Calculated properties

- rhombohedral LaAlO3 in R-3c, Ce on Al's site: HSE (remark: not checked against measurements) emission width at 300 K (hole capture at charge 0) 0.75 eV
- Mg3CdTe4 in P-43m, In-for-Cd substitution, an ordered alloy: DD-RSH-CAM (remark: a charge may not be stable; this method missed its lab check on levels) emission width at 300 K (hole capture at charge 0) 0.40 eV
- Al8SbAs7 in F-43m, O-for-Sb substitution, an ordered alloy: HSE (remark: a charge may not be stable; this method missed its lab check on levels) emission width at 300 K (hole capture at charge 0) 0.39 eV
- luzonite Ga3AlAs4 in P-43m, Ru interstitial, an ordered alloy: HSE (remark: a lower state may be missing; this method missed its lab check on levels) emission width at 300 K (electron capture at charge +1) 0.24 eV
- Ga3AlP4 in P-43m, Pd on Al's site, an ordered alloy: DD-RSH-CAM emission width at 300 K (electron capture at charge 0) 0.26 eV
- Zn4SeS3 in P-43m, Bi-for-S substitution, an ordered alloy: DD-RSH-CAM (remark: this method missed its lab check on levels) emission width at 300 K (hole capture at charge -1) 0.37 eV
- rhombohedral BaTiO3 in R3m, interstitial Fe: HSE (remark: a lower state may be missing; this method missed its lab check on levels) emission width at 300 K (hole capture at charge +2) 0.73 eV
- ZrSiO4 in I41/amd, Be on Si's site: HSE emission width at 300 K (electron capture at charge -1) 0.80 eV
- HfZrO4 in Cmmm, Rh-for-Hf substitution: DD-RSH-CAM emission width at 300 K (electron capture at charge 0) 0.68 eV
- Ge4Se3S in P-1, Re-for-Ge substitution, an ordered alloy, on the 2i site with 1 S + 2 Se neighbours at a mean 2.53 Å: DD-RSH-CAM emission width at 300 K (electron capture at charge 0) 0.25 eV
- MgAl2O4 spinel, Re-for-Al substitution: HSE emission width at 300 K (hole capture at charge 0) 0.74 eV
- HfSiO4 in I41/amd, interstitial Ti: DD-RSH-CAM (remark: a lower state may be missing; this method missed its lab check on levels) emission width at 300 K (hole capture at charge +2) 0.76 eV